Formula, System, Method, Remark, 0 K thermochemical threshold energy [eV]
formation of the SeH⁺/Br⁻ ion pair in electron collisions with free SeHBr molecules, -, r2SCAN-D4//ωB97X-D3(BJ), not checked against measurements, 8.64
gas-phase ion-pair formation e⁻ + BH(NEtMe) → B(NEtMe)⁺ + H⁻ + e⁻, -, r2SCAN-D4//ωB97X-D3(BJ), not checked against measurements, 10.21
the gas-phase ion-pair formation e⁻ + Ir(O2CH)2 → Ir(O2CH)⁺ + O2CH⁻ + e⁻, -, PBE0-D3(BJ)//ωB97X-D3(BJ), not checked against measurements, 9.63
gas-phase dissociative ionization e⁻ + AsEt → As + C2H5⁺ + 2 e⁻, -, r2SCAN-D4//ωB97X-D3(BJ), not checked against measurements, 10.46
the gas-phase ion-pair formation e⁻ + AlH2(NHMe) → AlH2⁻ + NHMe⁺ (rearranged) + e⁻, -, ωB97M-V//ωB97X-D3(BJ), not checked against measurements, 9.22
gas-phase dissociative ionization e⁻ + SnH2(vinyl) → SnH2⁺ (as loosely held pieces) + C2H3 + 2 e⁻, -, B2GP-PLYP-D3(BJ)//ωB97X-D3(BJ), not checked against measurements, 9.70
appearance of H⁺ from gaseous InH(OH2) under electron impact (co-products: In(OH2) + 2 e⁻), -, B2GP-PLYP-D3(BJ)//ωB97X-D3(BJ), not checked against measurements, 16.08
gas-phase dissociative electron attachment e⁻ + MoOCl(OiPr) → MoOCl + OiPr⁻, -, B2GP-PLYP-D3(BJ)//ωB97X-D3(BJ), not checked against measurements, 2.58
gas-phase dissociative ionization e⁻ + ZnCpCl → ZnCl + Cp⁺ + 2 e⁻, -, ωB97M-V//ωB97X-D3(BJ), not checked against measurements, 11.24
dissociative electron capture by gaseous SiCl2(NH3) to give SiCl(NH3) + Cl⁻, -, PBE0-D3(BJ)//ωB97X-D3(BJ), not checked against measurements, 0.87
formation of the AuI⁺/I⁻ ion pair in electron collisions with free AuI2 molecules, -, r2SCAN-D4//ωB97X-D3(BJ), not checked against measurements, 8.36
gas-phase ion-pair formation e⁻ + InMe2Cl → InMeCl⁺ + CH3⁻ + e⁻, -, r2SCAN-D4//ωB97X-D3(BJ), not checked against measurements, 9.54
the gas-phase dissociative electron attachment e⁻ + Ti(iPr)Cl3 → Ti(iPr)Cl2⁻ (rearranged) + Cl, -, ωB97M-V//ωB97X-D3(BJ), not checked against measurements, 2.62
the gas-phase dissociative electron attachment e⁻ + WOCl4(OMe2) → WCl4(OMe2)⁻ + O, -, B2GP-PLYP-D3(BJ)//ωB97X-D3(BJ), not checked against measurements, 4.47
gas-phase dissociative electron attachment e⁻ + LaMe → La⁻ + CH3, -, ωB97M-V//ωB97X-D3(BJ), not checked against measurements; an atom's spin-orbit lowering may be too small, 2.45
gas-phase ion-pair formation e⁻ + SiH(vinyl) → Si(vinyl)⁺ + H⁻ + e⁻, -, CCSD(T)//ωB97X-D3(BJ), not checked against measurements, 9.32
gas-phase dissociative ionization e⁻ + RhCp(NH3) → Rh(NH3)⁺ + Cp + 2 e⁻, -, r2SCAN-D4//ωB97X-D3(BJ), not checked against measurements, 9.58
appearance of H⁺ from gaseous WH2F under electron impact (co-products: WHF + 2 e⁻), -, PBE0-D3(BJ)//ωB97X-D3(BJ), not checked against measurements, 16.58
the gas-phase dissociative ionization e⁻ + Ru(EtCp)Me(CO) → RuMe(CO)⁺ + EtCp + 2 e⁻, -, B2GP-PLYP-D3(BJ)//ωB97X-D3(BJ), not checked against measurements, 11.75
formation of the AlBr2⁺/Br⁻ ion pair in electron collisions with free AlBr3 molecules, -, B2GP-PLYP-D3(BJ)//ωB97X-D3(BJ), not checked against measurements, 8.43
dissociative electron capture by gaseous MoF2 to give MoF + F⁻, -, PBE0-D3(BJ)//ωB97X-D3(BJ), not checked against measurements, 1.90
gas-phase dissociative ionization e⁻ + Ge(dmamp)2 → Ge(dmamp) + dmamp⁺ (rearranged) + 2 e⁻, dmamp: 1-dimethylamino-2-methyl-2-propoxo, PBE0-D3(BJ)//ωB97X-D3(BJ), not checked against measurements, 8.70
gas-phase dissociative ionization e⁻ + MoOCl(OEt) → MoOCl⁺ + OEt + 2 e⁻, -, ωB97M-V//ωB97X-D3(BJ), not checked against measurements; a structure keeps a stray imaginary mode, 12.33
the gas-phase dissociative electron attachment e⁻ + WO2S → WO2 + S⁻, -, ωB97M-V//ωB97X-D3(BJ), not checked against measurements; spin-contaminated, 2.18